Calculated properties

With vdW-DF2, we obtain for potassium at the strontium position (KSr) in hexagonal Ga2Sr (P6/mmm, hexagonal) (substitution level 1/8) a density of states within about 0.4 eV of the Fermi level of 0.460 states/eV per atom.
With PBE, we obtain for tetragonal Ni2CoSi6 (I4/mmm, tetragonal) an energy of formation of -0.42 eV per atom.